DFT results

a-In-Zn-O (cation ratio In:Zn = 1:3), Zn atom (bonded to 4 O; 3.83 Å from the defect) at an O vacancy (charge 0; the missing O was bonded to 1 In and 3 Zn; nearest metals In at 1.7 Å, Zn at 1.8 Å, Zn at 2.1 Å, Zn at 2.5 Å and In at 3.3 Å); DFT (r2SCAN) (remark: such values missed their lab check; a learned potential made the glass; it may ionize in a larger cell); C_Q(⁶⁷Zn): 15.0 MHz; EFG asymmetry parameter η: 0.75
amorphous In-Ga-Zn oxide (In:Ga:Zn = 5:1:6), Zn atom (bonded to 4 O at 1.94 to 1.99 Å) (the higher in coupling of 2 such), defect-free, quenched sample 7; LAK on r2SCAN geometries (remark: such values missed their lab check; a learned potential made the glass); C_Q(⁶⁷Zn): 20.8 MHz
a-Ga-Zn-O (cation ratio Ga:Zn = 1:1), Zn atom (bonded to 5 O; to 4 O without the defect; 3.97 Å from the defect) at interstitial H (charge -1; as H on metal; nearest metals Zn at 1.6 Å, Zn at 1.7 Å, Ga at 3.2 Å, Ga at 3.2 Å and Ga at 3.5 Å); LAK on r2SCAN geometries (remark: such values missed their lab check; a learned potential made the glass; usually not the lowest form at this charge; includes a lasting rearrangement of the glass); C_Q(⁶⁷Zn): -21.2 MHz
amorphous 3:1:2 indium-gallium-zinc oxide, Zn atom (bonded to 4 O; 3.41 Å from the defect) at an O vacancy (charge +2; the missing O was bonded to 2 In, 1 Ga and 1 Zn; nearest metals In at 1.9 Å, Ga at 2.0 Å, In at 2.6 Å, In at 2.9 Å and Zn at 3.2 Å); DFT (r2SCAN) (remark: such values missed their lab check; a learned potential made the glass; includes a lasting rearrangement of the glass); C_Q(⁶⁷Zn): -24.0 MHz; EFG asymmetry parameter η: 0.59
a-In-Zn-O (cation ratio In:Zn = 2:1), Zn atom (neighbours O at 1.91, 1.92, 1.93 and 2.16 Å; nearest metal Zn at 2.71 Å; 2.91 Å from the defect) at an O vacancy (charge +2; the missing O was bonded to 3 In and 1 Zn; nearest metals In at 2.3 Å, In at 2.5 Å, In at 2.6 Å, In at 2.8 Å and Zn at 2.9 Å); HSE06 on r2SCAN geometries (remark: such values missed their lab check; a learned potential made the glass; includes a lasting rearrangement of the glass); C_Q(⁶⁷Zn): 26.6 MHz; EFG asymmetry parameter η: 0.46
a-In-Zn-O (cation ratio In:Zn = 5:1), Zn atom (bonded to 5 O; to 4 O without the defect; 3.37 Å from the defect) at an O vacancy holding two H (charge 0; as two H on metals; the missing O was bonded to 3 In; nearest metals In at 1.8 Å, In at 2.3 Å, In at 2.4 Å, In at 3.1 Å and In at 3.3 Å); LAK on r2SCAN geometries (remark: such values missed their lab check; a learned potential made the glass); C_Q(⁶⁷Zn): 28.7 MHz
a-In-Zn-O (cation ratio In:Zn = 1:2), Zn atom (bonded to 4 O; 3.80 Å from the defect) at an O vacancy holding one H (charge -1; as H on metal; the missing O was bonded to 3 Zn; nearest metals Zn at 1.7 Å, Zn at 1.7 Å, Zn at 2.8 Å, Zn at 3.1 Å and In at 3.1 Å); HSE06 on r2SCAN geometries (remark: such values missed their lab check; a learned potential made the glass; it may ionize in a larger cell; metals trap two of the electrons, and in HSE06 such forms are almost never as stable as charge +1; includes a lasting rearrangement of the glass); C_Q(⁶⁷Zn): -15.3 MHz
a-Ga-Zn-O (cation ratio Ga:Zn = 1:5), Zn atom (bonded to 4 O and 1 H; to 4 O without the defect; 1.78 Å from the defect) at an O vacancy holding one H (charge +1; as H on metal; the missing O was bonded to 1 Ga and 3 Zn; nearest metals Zn at 1.9 Å, Ga at 2.0 Å, Zn at 2.0 Å, Zn at 2.4 Å and Zn at 3.1 Å); DFT (r2SCAN) (remark: such values missed their lab check; a learned potential made the glass); C_Q(⁶⁷Zn): 21.2 MHz; EFG asymmetry parameter η: 0.44
a-Ga-Zn-O (cation ratio Ga:Zn = 1:2), Zn atom (bonded to 4 O; 3.58 Å from the defect) at an O vacancy (charge +2; the missing O was bonded to 2 Ga and 1 Zn; nearest metals Zn at 2.8 Å, Ga at 2.9 Å, Ga at 3.0 Å, Zn at 3.0 Å and Ga at 3.3 Å); HSE06 on r2SCAN geometries (remark: such values missed their lab check; a learned potential made the glass; includes a lasting rearrangement of the glass); C_Q(⁶⁷Zn): 30.1 MHz
amorphous 2:1:2 indium-gallium-zinc oxide, Zn atom (bonded to 4 O; 3.02 Å from the defect) at interstitial H (charge -1; as a hydroxyl; nearest metals In at 2.7 Å, Zn at 2.7 Å, Zn at 2.7 Å, Ga at 2.9 Å and Zn at 3.0 Å); DFT (r2SCAN) (remark: such values missed their lab check; a learned potential made the glass; metals trap two of the electrons, and in HSE06 such forms are almost never as stable as charge +1; includes a lasting rearrangement of the glass); C_Q(⁶⁷Zn): 21.0 MHz; EFG asymmetry parameter η: 0.50
amorphous In-Ga-Zn oxide (In:Ga:Zn = 1:2:1), Zn atom (bonded to 4 O at 1.93 to 2.03 Å), defect-free, quenched sample 7; r2SCAN with semicore states (remark: such values missed their lab check; a learned potential made the glass); C_Q(⁶⁷Zn): 17.9 MHz
amorphous 1:3:6 indium-gallium-zinc oxide, Zn atom (bonded to 4 O at 1.92 to 2.07 Å), quenched structure 7, no defects; r2SCAN with semicore states (remark: such values missed their lab check; a learned potential made the glass); C_Q(⁶⁷Zn): 26.6 MHz
a-In-Zn-O (cation ratio In:Zn = 1:5), Zn atom (with a share of the trapped electrons; neighbours O at 1.94, 1.97 and 2.01 Å; nearest metal In at 2.50 Å; 3.86 Å from the defect) at interstitial H (charge -1; as a hydroxyl; nearest metals Zn at 2.5 Å, Zn at 2.6 Å, Zn at 2.6 Å, Zn at 2.7 Å and In at 2.7 Å); DFT (r2SCAN) (remark: such values missed their lab check; a learned potential made the glass; it may ionize in a larger cell; metals trap two of the electrons, and in HSE06 such forms are almost never as stable as charge +1; includes a lasting rearrangement of the glass; the sign means little, as η is near 1); C_Q(⁶⁷Zn): -12.4 MHz; EFG asymmetry parameter η: 0.86
amorphous InGaZnO4 (cooled at 3 K/ps), Zn atom (bonded to 5 O; to 4 O without the defect; 3.88 Å from the defect) at an O vacancy (charge 0; the missing O was bonded to 1 In, 1 Ga and 1 Zn; nearest metals Zn at 1.5 Å, In at 1.6 Å, Ga at 2.6 Å, Ga at 3.3 Å and In at 3.7 Å); HSE06 on r2SCAN geometries (remark: such values missed their lab check; a learned potential made the glass); C_Q(⁶⁷Zn): 9.6 MHz
a-Ga-Zn-O (cation ratio Ga:Zn = 2:1), Zn atom (bonded to 4 O; 2.99 Å from the defect) at an O vacancy (charge +2; the missing O was bonded to 2 Ga and 1 Zn; nearest metals Zn at 1.8 Å, Ga at 2.1 Å, Ga at 2.6 Å, Zn at 3.0 Å and Ga at 3.3 Å); HSE06 on r2SCAN geometries (remark: such values missed their lab check; a learned potential made the glass; the sign means little, as η is near 1); C_Q(⁶⁷Zn): -20.5 MHz
amorphous In-Ga-Zn oxide (In:Ga:Zn = 1:4:1), Zn atom (bonded to 4 O; 3.61 Å from the defect) at interstitial H (charge +1; as a hydroxyl; nearest metals Ga at 2.3 Å, In at 2.8 Å, Ga at 3.0 Å, Zn at 3.1 Å and Ga at 3.2 Å); LAK on r2SCAN geometries (remark: such values missed their lab check; a learned potential made the glass; includes a lasting rearrangement of the glass; the sign means little, as η is near 1); C_Q(⁶⁷Zn): -14.9 MHz
a-In-Zn-O (cation ratio In:Zn = 1:1), Zn atom (neighbours O at 2.08, 2.09, 2.10 and 2.20 Å; H at 1.70 Å; nearest metal Zn at 2.82 Å; 1.7 Å from the defect) at interstitial H (charge -1; as H on metal; nearest metals Zn at 1.7 Å, Zn at 1.8 Å, Zn at 2.8 Å, Zn at 3.1 Å and In at 3.5 Å); LAK on r2SCAN geometries (remark: such values missed their lab check; a learned potential made the glass; usually not the lowest form at this charge); C_Q(⁶⁷Zn): 9.4 MHz; EFG asymmetry parameter η: 0.48
amorphous 3:2:1 indium-gallium-zinc oxide, Zn atom (bonded to 4 O; 2.67 Å from the defect) at interstitial H (charge +1; as a hydroxyl; nearest metals In at 2.3 Å, In at 2.5 Å, In at 2.6 Å, Zn at 2.7 Å and In at 2.8 Å); LAK on r2SCAN geometries (remark: such values missed their lab check; a learned potential made the glass); C_Q(⁶⁷Zn): -19.6 MHz
amorphous 4:1:1 indium-gallium-zinc oxide, Zn atom (bonded to 5 O at 1.91 to 2.37 Å), quenched structure 5, no defects; r2SCAN with semicore states (remark: such values missed their lab check; a learned potential made the glass); C_Q(⁶⁷Zn): -21.8 MHz
amorphous 2:1:3 indium-gallium-zinc oxide, Zn atom (bonded to 5 O at 1.95 to 2.14 Å), quenched structure 6, no defects; LAK on r2SCAN geometries (remark: such values missed their lab check; a learned potential made the glass); C_Q(⁶⁷Zn): 10.0 MHz